Calculated properties

At the ωB97M-V//ωB97X-D3(BJ) level, the gas-phase dissociation AsMe⁺ → As + CH3⁺ (remark: not checked against measurements) shows an energy of dissociation at 0 K of 3.68 eV.
According to r2SCAN+rVV10, pseudomorphic Co on Cu(111) (remark: this method missed its lab check on wetting; the reference is hcp Co, though this method puts fcc lower) has a wetting energy per atom for monolayer 1 (relative to unstrained bulk metal, negative if wetting is favorable) of 0.45 eV, a per-atom energy of added monolayer 2 with the unstrained bulk metal as zero of -0.10 eV, a per-atom energy of added monolayer 3 with the unstrained bulk metal as zero of 0.05 eV and a surface energy change Δγ at 1 ML, with the film metal referenced to its bulk of 1.33 J/m^2.
According to a mean-field microkinetic model on r2SCAN+rVV10//rev-vdW-DF2 (worse than guessing on published processes), thermal ALD of Mo on Mo(321) from MoF6, then CH3OH (doses: 10 Pa for 2 s then 100 Pa for 10 s, with 5 s purges) (remark: this model missed its lab check; every site acts as a step edge in the model; no growth of Mo, with solid MoF3 favoured; that may be false, as this functional puts deposition too far uphill) has a net growth per cycle (GPC) of Mo at 100 °C of 0.00 atoms/nm², a net growth per cycle (GPC) of Mo at 200 °C of 0.00 atoms/nm², a net growth per cycle (GPC) of Mo at 300 °C of 0.00 atoms/nm² and a net growth per cycle (GPC) of Mo at 400 °C of 0.00 atoms/nm².
According to ωB97M-V//ωB97X-D3(BJ), the gas-phase dissociation Ru(CO)4(NH3)⁻ (in loosely held pieces) → Ru(CO)3(NH3)⁻ + CO (remark: not checked against measurements) has an energy of dissociation at 0 K of 1.60 eV.
At the HSE06 level, tetragonal (P42/nmc) Hf0.5Zr0.5O2 with Sc on 6.25% of the cation sites and W on 3.12% of the cation sites (stress-free, one quasi-random Zr15Hf14Sc2WO64 cell) (remark: the same calculation in r2SCAN+rVV10 missed its lab check) shows a mean static k value at fixed strain of 59.4, a lowest principal static dielectric constant at constant strain of 19.4, an intermediate principal low-frequency dielectric constant at constant strain, ionic plus electronic of 64.7 and a maximum principal value of the clamped static dielectric tensor (constant strain) of 94.0.
According to r2SCAN+rVV10, zinc blende ZnO with Cd on 33.3% of the cation sites (stress-free, one quasi-random Zn32Cd16O48 cell) (remark: the same calculation in HSE06 missed its lab check) has a calculated band gap (counting any defect levels) of 0.54 eV.
According to optB88-vdW//rev-vdW-DF2, the reaction Ta(NH2)Cp(CO)* → TaCp(NH)(CO)* + H* on N-terminated ε-TaN(10-11) (remark: the same calculation in rev-vdW-DF2 missed its lab check) has an activation energy (E_a) relative to the adsorbed reactant state of 1.09 eV.
According to rev-vdW-DF2, O atom adsorbed on Ru(0001) at an O precoverage of 13.8 nm⁻² (periodic surface cell of 1.02 square nanometres) has a closest O(ads)–Ru(surf) contact of 1.97 Å.
According to HSE06 ΔSCF on r2SCAN+rVV10 geometries, a Hf atom (bonded to 4 Cl, and to 2 O of the surface) of intact adsorbed HfCl4 on pristine (-111) facet of m-ZrO2 (adsorbed at a surface density of 0.75 × 10¹⁴ per cm²) (remark: its lab check passed, but had no case like this; partly dissociated, with a bond stretched by over 18%; its calibration, in a metal, may not carry over; less sure for a transition metal in a compound) has an E_B(Hf 4f7/2) (adsorbate-free surface E_vac = 0, calibrated to one experimental line) of 22.14 eV.
According to ωB97M-V//ωB97X-D3(BJ), the gas-phase dissociation AlMe2(CF3)⁻ → AlMe(CF3) + CH3⁻ (remark: not checked against measurements) has an energy of dissociation at 0 K of 4.14 eV.
According to LDA, Pbcn-phase HfO2 with Ga and Nb substituting 12.5% and 12.5% of the cations, respectively (fully relaxed Hf24Ga4Nb4O64 supercell, one special quasi-random structure) (remark: not checked against measurements) has an energy difference from the polar Pca2_1 phase, E − E(Pca2_1) of 56.8 meV per formula unit.
At the rev-vdW-DF2//r2SCAN+rVV10 level, the reaction NH2* + H* → NH3(g) (recombinative desorption) at two neighbouring top atoms (Al-NH2 and Al-H) on otherwise H-covered AlN(0001) (H on three top atoms in four, 1.00 nm² cell) (remark: not checked against measurements; the surface rearranged as it relaxed) shows a reaction energy to the separated products of 3.91 eV.